Computed values

When Br substituting for Se (next to 2 Au and 1 Mn) in MnAuSe4 (P2/m) (25% Br) is calculated with PBEsol, the density of states within about 0.4 eV of the Fermi energy is 0.488 states/eV per atom, the spin polarization near EF is -15.76 %, the net spin magnetization integrated over the cell is 1.935 μ_B and the largest single-site spin moment (m_max) is 2.180 μ_B.
When a neutral aluminum-on-arsenic antisite (next to 1 Al and 3 B) in GaAl2BAs4 (R3m, no. 160) (32 atoms per supercell) is calculated with SOGGA (remark: doubtful: the moment doesn't fit the electron count, so bands are partly filled on this k-mesh), the net spin magnetization integrated over the cell is 1.543 μ_B and the largest single-site spin moment (m_max) is 0.081 μ_B.
When the (10-10) face of Y6RuSb2 (P-62m, no. 189) (7.0 Å thick film) is calculated with HSE06, the calculated VBM–CBM gap is 0.00 eV.
We ran PET-OMat-S (machine-learned potential) on a substitutional indium impurity at the tin site in Sr4SnO6 (R-3c, no. 167) (1 out of 4) and found that its substitution energy is 1.52 eV.
When the (10-10) face of Ru5Co (R32, no. 155) (6.6 Å thick film) is calculated with r²SCAN, the work function φ is 4.42 eV.
When a substitutional gold impurity at the platinum site in HfIrPtNi (Pmmm, no. 47) (1 out of 8) is calculated with optPBE-vdW, the density of states within about 0.4 eV of the Fermi energy is 0.654 states/eV per atom, the spin polarization near EF is -0.52 %, the net spin magnetization integrated over the cell is 0.136 μ_B and the largest single-site spin moment (m_max) is 0.012 μ_B.
When a substitutional cadmium impurity at the gallium site in Zn2Ga (I4/mmm, no. 139) (1 out of 9) is calculated with r²SCAN, the substitution energy is 0.16 eV.
We ran PBEsol on a substitutional calcium impurity at the barium site (site 2 of 2) in six-layer hexagonal BaRuO3 (1 out of 6) and found that its density of states within about 0.4 eV of the Fermi energy is 0.672 states/eV per atom.